DFT results

DFT-HSE06 run on KCuTiSe₃ (P2₁/m) finished: largest principal value of the lattice thermal conductivity tensor at room temperature (HSE06, phonon BTE) = 2.66 W/(m·K), increase in lattice thermal conductivity on isotopic purification at room temperature (HSE06) = 0.51 %
DFT-HSE06 run on BaZn₂O₃ (Immm), temperature: 300 finished: largest principal value of the lattice thermal conductivity tensor at room temperature (HSE06, phonon BTE) = 4.08 W/(m·K), orientation-averaged phonon thermal conductivity at room temperature excluding phonon-isotope scattering (BTE with the HSE06 hybrid functional) = 3.87 W/(m·K), relative contribution of four-phonon processes to the scattering of heat-carrying modes at room temperature, from the Boltzmann transport equation with HSE06 = 9.1 %, thermal-conductivity-weighted median phonon mean free path at room temperature from HSE06 BTE calculations = 18.6 nm, phonon thermal conductivity along a at room temperature from the BTE with HSE06 force constants = 4.08 W/(m·K), phononic thermal conductivity κ_ph parallel to the crystallographic b axis at room temperature from the BTE at the HSE06 level = 3.70 W/(m·K)
DFT-HSE06 run on GaAlSb₂ (R3m), temperature: 300 finished: largest principal value of the lattice thermal conductivity tensor at room temperature (HSE06, phonon BTE) = 44.12 W/(m·K), orientation-averaged phonon thermal conductivity at room temperature excluding phonon-isotope scattering (BTE with the HSE06 hybrid functional) = 44.23 W/(m·K), relative contribution of four-phonon processes to the scattering of heat-carrying modes at room temperature, from the Boltzmann transport equation with HSE06 = 17.0 %, thermal-conductivity-weighted median phonon mean free path at room temperature from HSE06 BTE calculations = 980.1 nm, phonon thermal conductivity along a at room temperature from the BTE with HSE06 force constants = 44.12 W/(m·K), phononic thermal conductivity κ_ph parallel to the crystallographic b axis at room temperature from the BTE at the HSE06 level = 44.12 W/(m·K)
DFT-HSE06 run on YCuSeS (P3m1) finished: largest principal value of the lattice thermal conductivity tensor at room temperature (HSE06, phonon BTE) = 3.14 W/(m·K)
DFT-HSE06 run on wolframite-type gallium orthotantalate, temperature: 300 finished: largest principal value of the lattice thermal conductivity tensor at room temperature (HSE06, phonon BTE) = 11.15 W/(m·K), orientation-averaged phonon thermal conductivity at room temperature excluding phonon-isotope scattering (BTE with the HSE06 hybrid functional) = 9.09 W/(m·K), relative contribution of four-phonon processes to the scattering of heat-carrying modes at room temperature, from the Boltzmann transport equation with HSE06 = 3.5 %, thermal-conductivity-weighted median phonon mean free path at room temperature from HSE06 BTE calculations = 37.2 nm, phonon thermal conductivity along a at room temperature from the BTE with HSE06 force constants = 9.63 W/(m·K), phononic thermal conductivity κ_ph parallel to the crystallographic b axis at room temperature from the BTE at the HSE06 level = 6.45 W/(m·K)
DFT-HSE06 run on BaCu₂O₂ (I4₁/amd), temperature: 300 finished: largest principal value of the lattice thermal conductivity tensor at room temperature (HSE06, phonon BTE) = 2.79 W/(m·K), orientation-averaged phonon thermal conductivity at room temperature excluding phonon-isotope scattering (BTE with the HSE06 hybrid functional) = 2.49 W/(m·K), relative contribution of four-phonon processes to the scattering of heat-carrying modes at room temperature, from the Boltzmann transport equation with HSE06 = 18.6 %, thermal-conductivity-weighted median phonon mean free path at room temperature from HSE06 BTE calculations = 9.0 nm, phonon thermal conductivity along a at room temperature from the BTE with HSE06 force constants = 2.79 W/(m·K), phononic thermal conductivity κ_ph parallel to the crystallographic b axis at room temperature from the BTE at the HSE06 level = 2.79 W/(m·K)
DFT-HSE06 run on B4 magnesium selenide finished: largest principal value of the lattice thermal conductivity tensor at room temperature (HSE06, phonon BTE) = 26.36 W/(m·K)
DFT-HSE06 run on pyrophanite (MnTiO3) (R-3), temperature: 300 (remark: without scattering by spins) finished: largest principal value of the lattice thermal conductivity tensor at room temperature (HSE06, phonon BTE) = 7.43 W/(m·K), orientation-averaged phonon thermal conductivity at room temperature excluding phonon-isotope scattering (BTE with the HSE06 hybrid functional) = 7.07 W/(m·K), phonon thermal conductivity along a at room temperature from the BTE with HSE06 force constants = 7.43 W/(m·K), phononic thermal conductivity κ_ph parallel to the crystallographic b axis at room temperature from the BTE at the HSE06 level = 7.43 W/(m·K), lattice part of the thermal conductivity parallel to c at room temperature (Boltzmann transport theory, HSE06 hybrid DFT) = 6.32 W/(m·K)
DFT-HSE06 run on Be₂SnGeP₄ (I4̄) finished: largest principal value of the lattice thermal conductivity tensor at room temperature (HSE06, phonon BTE) = 43.93 W/(m·K)
DFT-HSE06 run on ZnWO4 (P2/c) finished: largest principal value of the lattice thermal conductivity tensor at room temperature (HSE06, phonon BTE) = 5.53 W/(m·K)
DFT-HSE06 run on YCr(BO₃)₂ (R3̄), temperature: 300 (remark: without scattering by spins) finished: largest principal value of the lattice thermal conductivity tensor at room temperature (HSE06, phonon BTE) = 13.75 W/(m·K), orientation-averaged phonon thermal conductivity at room temperature excluding phonon-isotope scattering (BTE with the HSE06 hybrid functional) = 13.07 W/(m·K), phonon thermal conductivity along a at room temperature from the BTE with HSE06 force constants = 13.75 W/(m·K), phononic thermal conductivity κ_ph parallel to the crystallographic b axis at room temperature from the BTE at the HSE06 level = 13.75 W/(m·K), lattice part of the thermal conductivity parallel to c at room temperature (Boltzmann transport theory, HSE06 hybrid DFT) = 11.37 W/(m·K)
DFT-HSE06 run on Cd2SeS (R3m), temperature: 300 finished: largest principal value of the lattice thermal conductivity tensor at room temperature (HSE06, phonon BTE) = 10.17 W/(m·K), orientation-averaged phonon thermal conductivity at room temperature excluding phonon-isotope scattering (BTE with the HSE06 hybrid functional) = 10.35 W/(m·K), relative contribution of four-phonon processes to the scattering of heat-carrying modes at room temperature, from the Boltzmann transport equation with HSE06 = 32.8 %, thermal-conductivity-weighted median phonon mean free path at room temperature from HSE06 BTE calculations = 267.9 nm, phonon thermal conductivity along a at room temperature from the BTE with HSE06 force constants = 10.04 W/(m·K), phononic thermal conductivity κ_ph parallel to the crystallographic b axis at room temperature from the BTE at the HSE06 level = 10.04 W/(m·K)